Computed values

We ran rVV10 on Sr₂BrClI₂ (Cm, No. 8) and found that its density is 3.776 g/cm³, its mean distance to the nearest neighbour is 3.065 Å, its mean distance from Br to its 3 nearest neighbours is 3.053 Å and its mean distance from Cl to its 3 nearest neighbours is 2.918 Å.